Calculated properties

r2SCAN run on CuMgCa in P-62m, hexagonal finished: formation enthalpy = -0.09 eV/atom
r2SCAN run on Ba4Pd3Ge in Pmm2 finished: average Bader charge of Ba = 1.14 e, average Bader charge of Pd = -1.15 e, average Bader charge of Ge = -1.12 e
r2SCAN run on SnGa3Pt12 in P4/mmm, tetragonal finished: theoretical E_gap = 0.00 eV
r²SCAN+rVV10 shifted to the HSE06 gap run on LuCsGeS3 in P21/m, monoclinic finished: theoretical absorption threshold measured from the band-gap energy = 0.13 eV, direct absorption edge (α = 10 μm⁻¹) = 2.64 eV, optical absorption coefficient for vertical transitions at a wavelength of 589 nm = 3.8 per μm, ideal solar cell efficiency for a 0.5 μm thick absorber with direct absorption only = 22.0 %
r²SCAN+rVV10 run on CaC in C2/m, monoclinic finished: C 2p electron count per atom (filled states) = 3.4, normalized first moment of the occupied C 2p projected density of states about EF = -4.75 eV
r2SCAN run on PbMg6O8 in Fm-3m finished: theoretical minimum direct band gap with spin-orbit coupling = 2.92 eV
r2SCAN run on AlZnPd4 in Pnma, orthorhombic finished: mean Bader basin volume V_Bader of Pd = 17.4 Å^3, mean Bader basin volume V_Bader of Zn = 11.4 Å^3, mean Bader basin volume V_Bader of Al = 5.6 Å^3
r2SCAN run on Zn2Ag8Sc in C2/m, monoclinic finished: partial DOS of Sc 3d states at EF per eV and Sc atom = 0.78, partial DOS of Ag 4d states at EF per eV and Ag atom = 0.035, partial DOS of Zn 3d states at EF per eV and Zn atom = 0.004
HSE06 run on K3Al2Sb3 in Cmcm finished: theoretical direct band gap = 1.09 eV, theoretical fundamental gap including spin–orbit effects = 1.08 eV, theoretical minimum direct band gap with spin-orbit coupling = 1.08 eV
r2SCAN run on Al2AgMg3Y3 in P-62m, hexagonal finished: lightness in the CIE L*a*b* color space = 84, redness (a*) = -6, CIE 1976 b* coordinate = 9, CIELAB chroma C* = 10
r2SCAN run on PrSbO4 in P21/c, monoclinic finished: elastic constant C46 = 2.5 GPa
r²SCAN+U run on ZrCu2F8 in I222, orthorhombic finished: formation enthalpy = -2.83 eV/atom
HSE06 run on V2ErK3O8 in P-3m1, trigonal (remark: 4f levels left out) finished: theoretical E_gap = 4.98 eV
r²SCAN+U run on PbNi2GeO6 in R3 finished: mean Bader basin volume V_Bader of Pb = 13.8 Å^3, mean Bader basin volume V_Bader of Ni = 8.8 Å^3, mean Bader basin volume V_Bader of Ge = 6.6 Å^3, mean Bader basin volume V_Bader of O = 11.5 Å^3
r2SCAN run on AlGa4IrY in P4/mmm, tetragonal finished: energy width ΔE of the hyperbolic window = 0.00 eV, average interband ε₂ between 800 and 2500 nm = 31
r²SCAN+rVV10 run on Cs2GeOSeS in C2/m, monoclinic finished: DOS effective mass md* of the conduction band = 0.45 m_e, effective density of states for electrons at T = 300 K = 7.5e+18 per cm³, energy offset of the second conduction band from the first = 1.16 eV, mh* = 1.7 m_e, hole DOS mass mdh = 2.5 m_e, valence band effective density of states Nv at 300 K = 9.8e+19 per cm³